Computed values

## Ti2YS4I(101) (P4/mmm), 12.4 Å thin film
PBEsol results
surface energy: 0.30 J/m²

## CdLaCsN2(100) (Cmc21), 7.4 Å thin film
PBE results
remark: doubtful: it includes the strain energy of another functional's geometry
surface energy: 0.74 J/m²

## body-centered cubic gold(110), 11.7 Å thin film
MACE-MPA-0 (machine-learned potential) results
surface energy: 0.73 J/m²
experimental value: Au (fcc, Fm-3m): mean surface energy 1.4 J/m² (solid surface tension)

## TiTaSi2(010) (Pmc21), 5.0 Å thin film
PBEsol results
surface energy: 2.76 J/m²

## MoW2Si6(110) (Fmmm), 7.9 Å thin film
MACE-MPA-0 (machine-learned potential) results
surface energy: 2.40 J/m²

## L10 FeNi(101), 6.2 Å thin film
PBEsol results
remark: doubtful: it includes the strain energy of another functional's geometry
surface energy: 2.49 J/m²

## HfZrO4 (P21/m), (010) surface, 7.1 Å film
PBE results
remark: doubtful: it includes the strain energy of another functional's geometry
surface energy: 1.02 J/m²

## Pd2SrGe2(100) (I4/mmm), 8.7 Å thin film
r²SCAN results
surface energy: 0.99 J/m²

## L12 FePd3(111) (Pm-3m), 4.5 Å thin film
PBE results
surface energy: 1.40 J/m²

## zinc-blende GaSb (F-43m), (110) surface, 6.6 Å film
r²SCAN results
surface energy: 0.59 J/m²

## TaTiCN(11-20) (R3m), 9.2 Å thin film
LDA results
remark: doubtful: it includes the strain energy of another functional's geometry
surface energy: 3.38 J/m²

## NiFeB2(010) (Pmc21), 7.8 Å thin film
r²SCAN results
remark: doubtful: it includes the strain energy of another functional's geometry
surface energy: 2.33 J/m²